compound; space group; system; method; result
HfN₄NbTa₂; P-6m2, #187; ordered, space group P-6m2, 20% unlike pairs; DFT-LDA; density of states within about 0.4 eV of the Fermi energy 0.248 states/eV per atom
N₈Pb₃Si₃; R3, #146; -; LAK; calculated minimum direct band gap 0.830 eV